Calculations on Na2BiCrSe4 in P2/m, No. 10 with DFT-r2SCAN yield a net magnetization of 0.00 μ_B/atom. Calculations on Cs2KMnCl6 in I4/mmm, No. 139 with r2SCAN+U+rVV10 yield a net magnetization of 0.40 μ_B/atom. Calculations on V2CoRh5 in Pbam, No. 55 with DFT-r2SCAN yield a net magnetization of 0.00 μ_B/atom. Calculations on Ti3NiPd2 in Cmmm, No. 65 with DFT-r2SCAN yield a net magnetization of 0.00 μ_B/atom. With DFT-r2SCAN, we obtain for Ba3Th2UN6 in C2/m, No. 12 a net magnetization of 0.00 μ_B/atom. With DFT-r2SCAN, we obtain for Fe5Ni5Ir2 in C2/m, No. 12 a net magnetization of 1.65 μ_B/atom. With r2SCAN+rVV10, we obtain for RbKRhCl6 in P312 a net magnetization of 0.00 μ_B/atom. With r2SCAN+rVV10, we obtain for Cr3RhTe8 in R-3m, No. 166 a net magnetization of 0.64 μ_B/atom. Calculations on NaTl3MnCl6 in R-3c, No. 167 with r2SCAN+U+rVV10 yield a net magnetization of 0.00 μ_B/atom. Calculations on 1T-chromium diselenide with r2SCAN+rVV10 yield a net magnetization of 0.77 μ_B/atom. With r2SCAN+U, we obtain for Cs2Ni2Mo3O12 in P213, No. 198 a net magnetization of 0.00 μ_B/atom. With DFT-r2SCAN, we obtain for K4Cu3PdF12 in Im-3m, No. 229 a net magnetization of 0.05 μ_B/atom. With DFT-r2SCAN, we obtain for Co2CrS4 in Imma, No. 74 a net magnetization of 0.00 μ_B/atom. With r2SCAN+rVV10, we obtain for C2H8Cl2MnN4O2 in Iba2, No. 45 a net magnetization of 0.00 μ_B/atom. Calculations on NaLiPuCl6 in P-31c, No. 163 with r2SCAN+U yield a net magnetization of 0.44 μ_B/atom. With DFT-r2SCAN, we obtain for NpPtSb in F-43m, No. 216 a net magnetization of 0.00 μ_B/atom. With r2SCAN+U, we obtain for SrCo2V2O8 in I41cd a net magnetization of 0.00 μ_B/atom. Calculations on CoPd3 in P63/mmc, No. 194 with DFT-r2SCAN yield a net magnetization of 0.79 μ_B/atom. When CoPd3 (phase not stated) is measured, the saturation moment per atom is 0.84 μB. With DFT-r2SCAN, we obtain for CaMnCuC in P4/nmm, No. 129 a net magnetization of 0.51 μ_B/atom. With DFT-r2SCAN, we obtain for V2CrNi9 in P4/mmm, No. 123 a net magnetization of 0.36 μ_B/atom. Calculations on EuPa2O6 in P-3m1 with DFT-r2SCAN yield a net magnetization of 0.78 μ_B/atom. Calculations on BaV8O16 in P-1, No. 2 with r2SCAN+U yield a net magnetization of 0.40 μ_B/atom. Calculations on HfNi15 in P4/mmm, No. 123 with DFT-r2SCAN yield a net magnetization of 0.58 μ_B/atom. Calculations on LiGdAu2 in P63/mmc, No. 194 with DFT-r2SCAN yield a net magnetization of 0.00 μ_B/atom.